Simulation summary

ordered In₀.₅Sc₀.₂₅Al₀.₂₅N (Pm, no. 6), (100) plane strained biaxially by +2%
functional: GGA-PBEsol
cell volume per atom: 14.2 Å³/atom

HfZrW₃Ti₃Si₈ (Pmm2, no. 25), (001) plane strained biaxially by +2.4%
functional: GGA-PBE
cell volume per atom: 16.0 Å³/atom